DFT results

crystal, case, method, remark, N 1s core-electron binding energy (CEBE) relative to that of N with 2 C and one Hf as bonded neighbors in the free TEMAH molecule [eV]
hydroxylated m-HfO2(-111) with terminal and bridging OH coverages of 2.3 and 2.3 nm⁻², "N atom (bonded to 2 C and Hf, and to Hf of the surface; one of 2 alike) of intact adsorbed Hf(NEtMe)4, coverage 0.76 per nm²", HSE06 ΔSCF on r2SCAN+rVV10 geometries, not checked against measurements, -0.11